We ran HISS+SOC on As1 Ba1 F1(001) surface in Cmcm (6.5 Å thick film) and found that its calculated smallest direct gap is 0.760 eV.
We ran HSE06 on Au11 Cu1 Si2 in Cm (dopants on nearby sites) and found that its density of states within about 0.4 eV of the Fermi level is 0.268 states/eV per atom.
When Cu1 O1 S1 Sc1(11-20) surface in R-3m (5.4 Å thick film) is calculated with LDA (remark: doubtful: it includes the strain energy of another functional's geometry), the surface energy is 1.2 J/m2.
When a neutral Ru-site vacancy (V_Ru) (next to 6 Ru, 7 Sc and 1 Ti) in Ru6 Sc5 Ti1 in Cmmm (simulation box of 36 atoms) is calculated with r2SCAN, the mean outward shift of the defect site's first shell of neighbours is 0.007 Å and the largest shift of a host atom is 0.137 Å.